DFT results

[RPBE on rescaled r²SCAN geometries] CoSi (space group P213), free-standing 0.75 nm diameter [111] nanowire, 32 atoms per repeat, as Co16Si16 (remark: partly reconstructed from the ideal cut; a lower magnetic state may have been missed): maximum atomic magnetic moment = 1.63 μ_B, lowest signed atom-resolved magnetic moment (positive along the largest moment) = -0.04 μ_B, summed site magnetic moments Σm_i per 32-atom cell = 9.69 μ_B
[r²SCAN+rVV10//rev-vdW-DF2] reaction Ru(acac)3(g) + SiH3N(CH3)2(g) → RuSi(s) + 6/5 CH2CCCCH2(g) + CH3NCH2(g) + 3 CH3CHO(g) + 3 CO(g) + 41/10 H2(g), acac: acetylacetonate (remark: this method missed its lab check, putting depositions too far uphill): ΔE_elec of reaction = 11.20 eV, reaction free energy at 200 °C with each gas at 1 bar = 2.35 eV, reaction free energy at 300 °C with each gas at 1 bar = 0.78 eV, reaction free energy at 400 °C with each gas at 1 bar = -0.79 eV
[PBEsol ΔSCF on HSE06 geometries] amorphous HfO2 on amorphous In3GaZn2O8, Zn atom (bonded to 3 O at 1.84 to 2.07 Å and 1 N at 1.92 Å; bonded to the added N; 1.9 Å into the amorphous In3GaZn2O8 from the interface) at N on O's site with added H (charge +3; spin moment 1 μB; 1.8 Å into the amorphous In3GaZn2O8 from the interface) in a stack (remark: atoms' shifts narrowly missed their lab check; one small model of the interface; the mean of any spin-split line; includes a wider rearrangement of the stack; atoms move off their sites; a lower structure may be missing): ΔEB(Zn 2p) referenced to the average line position inside the a-In3GaZn2O8 layer without the defect = 0.21 eV
[r²SCAN+rVV10] Ce-doped antipolar orthorhombic HfO2 (Pbca, 12.5% cation substitution, dopants filling neighboring cation planes one after another, planes normal to the polar-phase b axis), fully relaxed Hf28Ce4O64 supercell (remark: not checked against measurements): energy above the polar orthorhombic phase (Pca2_1) = -12.0 meV per formula unit
[PBEsol on rescaled r²SCAN geometries (VASP)] BAs (space group F-43m), Mg on B's site at the coherent twin boundary on (111), a rotation twin, charge -1, relative to its site in the bulk on the polar fault's lower-energy side (remark: not checked against measurements; uncertain by about 0.005 eV from the potential step across the fault): site energy E_site in hexagonal (ABA) stacking at a distance of 1.1 Å from the central plane of the fault in the anion-face direction = -0.078 eV, site energy at 1.7 Å from the fault center toward the cation face (cubic stacking) = -0.139 eV
[r²SCAN-D4/SMD//B3LYP-D4] the aqueous cleavage of the Si-O bond of Si(CH3)(OH)2-OSiH3 (a cluster model of a low-k organosilicate) by HO2⁻ (keeping its O-O bond), 3 further explicit waters, etchant at 1 mol/L, associative path (remark: this method missed its lab check): G(reactant complex) − G(separated reactants) at 25 °C = -15.7 kJ/mol, free energy of the Si–O bond-forming transition state TS1 relative to the isolated reactants at 25 °C = 24.7 kJ/mol, ΔG of the adduct intermediate with respect to the separate reactants at 25 °C = 16.7 kJ/mol, G(TS2) − G(separated reactants) for the Si–O bond-breaking step at 25 °C = 46.6 kJ/mol, ΔG(separated reactants → product complex) at 25 °C = -6.1 kJ/mol
[BEEF-vdW on rev-vdW-DF2 geometries] bare monoclinic ZrO2(-111), ordered monolayer of the sulfonic acid C8H18O3S (R-SO3H → RSO3* + H*, R = octyl, H* on a surface anion), 4.51 molecules per nm², 2 per cell (remark: not checked against measurements): monolayer formation energy per molecule from the uncoated substrate and the vapor (negative values favorable) = -2.14 eV
[r²SCAN+rVV10//rev-vdW-DF2] the reaction AlH(N(CH3)3)* → Al(N(CH3)3)* + H* on Al/Sc-terminated Al3Sc(111) (remark: the same calculation in rev-vdW-DF2 missed its lab check): Ea from the adsorbed reactant = 0.19 eV